wurtzite AlN, chromium replacing aluminum (Cr_Al), charge state -1, 4 unpaired electrons by PBEsol (remark: sensitive to a small gap between the defect's levels) -> stretching force constant between Cr and N (the nearest N) 8.9 eV/Å², stretching force constant between Cr and N (the 2nd to 4th nearest N) 4.8 eV/Å²